First-principles data

Formula & Case & Functional & Remark & Quadrupole coupling C_Q of ⁶⁷Zn [MHz] & Field-gradient asymmetry η \\
\hline
a-GaZnO (Ga:Zn = 1:1) & Zn atom (with a share of the trapped electrons; neighbours O at 1.93, 2.08 and 2.14 Å; nearest metal Ga at 2.41 Å; 3.67 Å from the defect) at interstitial H (charge -1; as a hydroxyl; nearest metals Ga at 2.4 Å, Zn at 2.4 Å, Ga at 2.7 Å, Ga at 2.8 Å and Ga at 2.8 Å) & r²SCAN & such values missed their lab check; a learned potential made the glass; metals trap two of the electrons, and in HSE06 such forms are almost never as stable as charge +1; includes a lasting rearrangement of the glass & -19.5 & 0.43 \\